Simulation summary

crystal	space group	system	theory	remark	result	experimental value
rocksalt ScS	Fm-3m, No. 225	neutral vacant Sc site (VSc), Sc-rich growth conditions	r²SCAN	-	E_form 0.87 eV	-
Ga2O3	C2/m, No. 12	Ag_i migration, β-phase, q=+1	HSE06	-	ΔE_m ([0 1 0] direction) 0.08 eV	-
Mg2HgZnSe4	I-42m, No. 121	substitutional Li impurity at the Mg site (LiMg), at the allowed chemical potentials that minimize its formation energy	r²SCAN+rVV10 with HSE06 band edges	-	defect formation energy ΔH_D,q (q = +1, E_F = E_V) 0.79 eV; defect formation energy ΔH_D,q (q = 0, E_F = E_V) 0.97 eV; defect formation energy ΔH_D,q (q = -1, E_F = E_V) 1.42 eV	-
ScCuSi	P-62m, No. 189	neutral vacant Sc site (VSc), Sc-rich growth conditions	r²SCAN	-	formation energy of the unrelaxed defect 3.86 eV; ΔM_net 0.0 Bohr magnetons	-
hexagonal InGaO3	P63/mmc, No. 194	-	r²SCAN	-	calculated E_gap 2.22 eV	InGaO3 (β-Ga2O3 type, C2/m): band gap = 3.3 eV (approximate)
NaIO2F2	Cmcm	(111) surface, ending in half a plane of NaF2 over O, from the bulk band edges	HSE06	-	IP 8.30 eV	-
α-BeO	-	oxygen divacancy (VO–VO)	r²SCAN	v_O–v_O(-4) may not be converged	E_bind for Va_O^-2 + Va_O^-2 ⇌ (Va_O–Va_O)^-4 (positive = bound) 0.78 eV	-
C	Fd-3m	O on C's site next to O on C's site	HSE06	-	E_bind for E_F at the VBM (positive = bound) 3.83 eV; E_bind for E_F at midgap (positive = bound) 4.90 eV; E_bind for E_F at the CBM (positive = bound) 3.79 eV; E_bind for neutral pair from neutral constituents (positive = bound) 4.90 eV	-
cinnabar (HgS)	P3221, No. 154	substitutional Dy impurity at the Hg site (DyHg), at the allowed chemical potentials that minimize its formation energy	r²SCAN+rVV10 with HSE06 band edges	-	defect formation energy ΔH_D,q (q = +1, E_F = E_V) -0.04 eV; defect formation energy ΔH_D,q (q = -1, E_F = E_V) 3.99 eV	-
WC-type WN	-	dilute substitutional F impurity at the N site (FN)	r²SCAN	with a chemical potential of -0.94 eV for the replaced atom	solution energy E_sol (elemental solute reference) -0.25 eV	-
C28H22Cd3O20P4	P-1, No. 2	-	r²SCAN+rVV10	-	E_exfol 44.8 meV Å⁻²; E_exf per atom 25 meV per atom; interlayer binding energy without relaxation of the isolated layer 56.1 meV Å⁻²; ionisation energy of the monolayer 6.34 eV	-
AgTaO3	R-3c, No. 167	native Ta interstitial (Ta_i)	HSE06	-	(+4/+5) transition level above the valence band 2.93 eV; (+4/+5) transition level below the conduction band 0.45 eV; (+3/+4) transition level above the valence band 3.12 eV; (+3/+4) transition level below the conduction band 0.25 eV	-
LaY15O24	C2, No. 5	(001)-oriented surface, YO2 termination above O, from the bulk band edges	r²SCAN	-	IP 5.11 eV	-
TiSi2O6	C2/c, No. 15	(100)-oriented surface, a half-occupied layer of O termination above Si, a half-occupied layer of O and O, from the bulk band edges	r²SCAN	-	IP 8.49 eV	-
PtSnTe	Pca21, No. 29	(010)-oriented surface, Te termination above Pt	r²SCAN	-	workfunction 5.00 eV	-
wurtzite AlN	P63mc, No. 186	Ge-S pair (GeAl–SN)	PBE0	-	metastable (+1/+2) double donor level above the valence band 4.29 eV; metastable (0/+1) donor level above the valence band 4.24 eV	-
TeO2	C2/c	O vacancy, in the growth that favours it most	r²SCAN+rVV10 with HSE06 band edges	-	defect formation energy ΔH_D,q (q = +2, E_F = E_V) -1.66 eV; defect formation energy ΔH_D,q (q = +1, E_F = E_V) -0.05 eV; defect formation energy ΔH_D,q (q = 0, E_F = E_V) 1.31 eV; defect formation energy ΔH_D,q (q = -1, E_F = E_V) 4.59 eV; defect formation energy ΔH_D,q (q = -2, E_F = E_V) 7.32 eV	-
Hf2(CN2)N2	P-3m1, No. 164	Cu in an interstitial position (Cu_i)	r²SCAN with HSE06 band edges	-	(-1/+1) transition level above the valence band 2.46 eV; (-1/+1) transition level below the conduction band 1.09 eV	-
3R-CaSi2	R-3m	dilute Cu solute	r²SCAN	it replaces Si; with a chemical potential of -0.07 eV for the replaced atom	solution energy E_sol (elemental solute reference) 1.10 eV	-
Tl5Te2Cl	I4/mcm, No. 140	(110)-oriented surface, a half-occupied layer of Tl4Te2 termination above 2 Tl, from the bulk band edges	r²SCAN+rVV10	-	IP 4.16 eV	-
Sr5Mo2N7	P-1, No. 2	substitutional C impurity at the N site (CN), site multiplicity 2, Wyckoff letter i, coordinates 0.03, 0.55, 0.82	HSE06	-	(0/+1) donor level above the valence band 0.20 eV; (0/+1) donor level below the conduction band 1.88 eV; (-1/0) acceptor level above the valence band 1.02 eV; (-1/0) acceptor level below the conduction band 1.07 eV	-
Ba2IrPtIn4	Amm2, No. 38	(100)-oriented surface, a half-occupied layer of In termination above In and BaIr and, on the other side, a half-occupied layer of In termination above BaPt	r²SCAN	-	γ_avg 0.86 J/m^2; half the trace of the mean surface stress tensor (tensile positive) 0.5 N/m	-
diopside (CaMgSi2O6)	-	(110)-oriented surface, O (out of SiO2) termination above SiO (out of SiO2) and O	r²SCAN	-	vertical relaxation of surface oxygen (negative towards the centre of the slab) -0.36 Å	-
monoclinic HfO2	-	Nb-S pair (NbHf–SO)	HSE06	some electrons of Nb_Hf–S_O(-2) may be the host's own; a level of Nb_Hf–S_O may be missing; shallow levels aren't counted	lowest charge at which the defect is stable -2 e	-